Simulation summary

the β-Ge₃N₄ (0001) surface [P6₃/m] (d_slab = 7.8 Å) was studied in DFT-PBEsol (remark: doubtful: it includes the strain energy of another functional's geometry), where its specific surface energy equals 2.11 J m-2.

Within PET-OMat-S (machine-learned potential), ordered Sc₀.₆In₀.₄N [C2/m] is found to have a mean atomic volume of 12.1 A^3/atom.